With r2SCAN+rVV10, we obtain for the band of the Si-O stretch of OH bonded to Si (mixed with the bend of OH bonded to Si; motion of the slab's own bonds; 8 modes per cell) at the reacting site before the step O-H* + HfCl4 → O-HfCl3* + HCl on (101)-oriented alpha-cristobalite SiO2 with 4.9 Q3 Si-OH surface sites per nm² (1.6 nm² cell) a mean length of the stretching bonds of 1.630 Å, a Cartesian force constant between the bond's two atoms (along the bond) of 26.3 eV/Å² and a share of the named motion in the band of 52 %.